{"formula": "Al8Ir2Mo", "sg": "Immm, No. 71", "xc": "r2SCAN meta-GGA", "heat of formation [eV atom⁻¹]": -0.64}
{"formula": "CrIr2Ni", "sg": "Pmmm, No. 47", "xc": "r2SCAN meta-GGA", "heat of formation [eV atom⁻¹]": -0.10}